Calculated properties

At the SevenNet-0 (machine-learned potential) level, CsRbNa2H4O4 (Cm, No. 8) (remark: doubtful: the cell and its end members may not have kept one structure) shows an energy of mixing from RbNaH2O2 and CsNaH2O2 in the Pm structure of -1.287 meV/atom.